Computed values

We ran rev-vdW-DF2 on Al(Me-amd)I2 adsorbed on Al/Sc-terminated Al$_{3}$Sc(111) (Me-amd: N,N'-dimethylacetamidinate) (remark: this method missed its lab check; an adsorbate has partly split; some starts fell apart, so it may be short-lived) and found that its adsorption energy E$_{ads}$ (negative = bound) is -2.06 eV and its ΔE$_{f}$ (vs. Al(s), CH$_{4}$(g), NH$_{3}$(g), HI(g), H$_{2}$(g)) is -0.87 eV.
When CF2 adsorbed on diamond(100)-(2×1), with one H on each dimer atom (coverage 0.99 per nm², intact) is calculated with rev-vdW-DF2//r²SCAN+rVV10 (remark: not checked against measurements), the adsorption energy (negative if bound) is -0.15 eV.
We ran rev-vdW-DF2 on H$_{2}$ adsorbed on Ru(10$\bar{1}$5) with an O precoverage of 11.8 nm⁻² (1.35 nm² of surface per periodic cell) (remark: this method missed its lab check on clean surfaces; the search may have missed a lower arrangement of the layer) and found that its adsorption energy E$_{ads}$ (negative = bound) is -0.34 eV.
We ran r²SCAN+rVV10 on HBr on Si(111) terminated by one H atom per surface Si atom (not dissociated, surface concentration 0.87E14 cm-2) (remark: not checked against measurements) and found that its adsorption energy (negative if bound) is -0.13 eV.
We ran r²SCAN+rVV10 on NH3 adsorbed on Ge(100)-(2×1), with one Cl on each dimer atom (coverage 0.78 per nm², intact) (remark: not checked against measurements) and found that its adsorption energy (negative if bound) is -0.46 eV.
We ran r²SCAN+rVV10 on OH adsorbed on bare Mo(110) (coverage 0.89 per nm², intact) (remark: this method missed its lab check) and found that its adsorption energy (negative if bound) is -4.50 eV.
When AlCl2I adsorbed on the Al/Ir termination of IrAl(110) is calculated with r²SCAN+rVV10//rev-vdW-DF2 (remark: the same calculation in rev-vdW-DF2 missed its lab check), the adsorption energy E$_{ads}$ (negative = bound) is -3.03 eV and the ΔE$_{f}$ [Al(s), HCl(g), HI(g), H$_{2}$(g) reference] is -6.05 eV.
When atomic F adsorbed on Si-terminated C54-TiSi2(111) is calculated with r²SCAN+rVV10//rev-vdW-DF2 (remark: the same calculation in rev-vdW-DF2 missed its lab check), the adsorption energy E$_{ads}$ (negative = bound) is -4.85 eV and the formation energy (reference species: HF(g), H$_{2}$(g)) is -1.17 eV.
When adsorbed RuO$_{4}$ on hydroxylated anatase-TiO$_{2}$(001), 4.7 terminal OH/nm² (not dissociated, surface concentration 0.78E14 cm-2) is calculated with HSE06-D3//r²SCAN+rVV10 (remark: not checked against measurements; the real surface's reconstruction is left out), the adsorption energy (negative if bound) is -0.61 eV.
When AlMe3 adsorbed on α-cristobalite SiO2(101) with 4.9 Cl per nm² (not dissociated, surface concentration 0.61E14 cm-2) is calculated with rev-vdW-DF2//r²SCAN+rVV10 (remark: not checked against measurements; counts from the monomer, though the vapour can be largely dimers; at best metastable, as a reacted form is lower in r2SCAN+rVV10), the adsorption energy (negative if bound) is -0.34 eV.
We ran HSE06-D3//r²SCAN+rVV10 on hexafluoroacetylacetone (enol) adsorbed on amorphous Si3N4 with 4.3 NH2 and 4.3 NH per nm² (not dissociated, surface concentration 0.86E14 cm-2) (remark: not checked against measurements; one small patch, and a learned potential made the glass; the surface is metastable, as it has a lower form; at best metastable, as a reacted form is lower in r2SCAN+rVV10) and found that its adsorption energy (negative if bound) is -0.67 eV.
When MeOH adsorbed on GaN(0001), with OH on three in four of the top Ga atoms and H2O on the rest (coverage 0.95 per nm², intact) is calculated with HSE06-D3//r²SCAN+rVV10 (remark: not checked against measurements; the slab has an unscreened polarization field; the surface is metastable, as it has a lower form), the adsorption energy (negative if bound) is -0.79 eV.
When CH3CH2CH3 adsorbed on Si-terminated NiSi2(111) is calculated with RPBE//rev-vdW-DF2 (remark: the same calculation in rev-vdW-DF2 missed its lab check), the adsorption energy E$_{ads}$ (negative = bound) is 0.15 eV and the formation energy (reference species: CH$_{4}$(g), H$_{2}$(g)) is 1.76 eV.
We ran r²SCAN+rVV10 on RuCp2 adsorbed on Si0.5Ge0.5(100)-(2×1), with one H on each dimer atom (not dissociated, surface concentration 0.82E14 cm-2) (remark: not checked against measurements; one random arrangement of the alloy) and found that its adsorption energy (negative if bound) is -0.55 eV.
We ran ωB97M-V//r²SCAN+rVV10 on Ru(EtCp)2 adsorbed on bare monoclinic HfO2(-111) (not dissociated, surface concentration 0.76E14 cm-2) (remark: not checked against measurements) and found that its adsorption energy (negative if bound) is -1.35 eV.
When adsorbed SiCl$_{2}$F$_{2}$ on Co/Si-terminated CoSi(100) is calculated with RPBE//rev-vdW-DF2 (remark: the same calculation in rev-vdW-DF2 missed its lab check; an adsorbed state has a lower form, perhaps behind a barrier), the adsorption energy E$_{ads}$ (negative = bound) is 0.24 eV and the formation energy referenced to gas-phase HF, SiH$_{4}$, HCl and H$_{2}$ is -3.44 eV.